Simulation summary

orthorhombic ordered Zr0.75Ti0.25Se2 in Cmmm, No. 65, -1.5% [010] uniaxial strain by GFN1-xTB (tight binding) => energy relative to the unstrained structure 2.023 meV/atom, uniaxial stress (+ tensile, − compressive) -1.768 GPa
monoclinic AuAl in P21/m, No. 11, +0.5% [001] uniaxial strain by PET-OMAD-S (machine-learned potential) (remark: doubtful: it relaxed to a cell whose proportions differ from the given one's by over 8%) => energy relative to the unstrained structure 0.063 meV/atom, uniaxial stress (+ tensile, − compressive) 0.195 GPa
β-Co, -1% [001] uniaxial strain by EAM (force field) => energy relative to the unstrained structure 0.549 meV/atom, uniaxial stress (+ tensile, − compressive) -1.518 GPa
rhombohedral KYIn2Cl6 in R3, No. 146, shear strain of +4.5% between the [1-100] and [0001] directions by MACE-MPA-0 (machine-learned potential) => energy relative to the unstrained structure 1.073 meV/atom, shear stress 0.220 GPa
monoclinic ordered Si0.5Sn0.5 in Cm, No. 8, -0.5% isotropic strain within the (001) plane by r2SCAN => energy relative to the unstrained structure 0.611 meV/atom, avg. in-plane stress (+ = tension) -0.646 GPa
NaTaI6 in C2/m, -2% biaxial strain in the (010) plane by PET-MAD-S 1.6+D3(BJ) (machine-learned potential) => energy relative to the unstrained structure 3.625 meV/atom, avg. in-plane stress (+ = tension) -0.811 GPa
cubic Lu3ScSb4 in Pm-3m, No. 221, +3% [111] uniaxial strain by r²SCAN+rVV10 (remark: doubtful) => energy relative to the unstrained structure 3.781 meV/atom
monoclinic ZnWO4, +2% biaxial strain parallel to (010), zero out-of-plane strain by r2SCAN (remark: doubtful: two programs disagree under PBEsol) => energy relative to the unstrained structure 9.952 meV/atom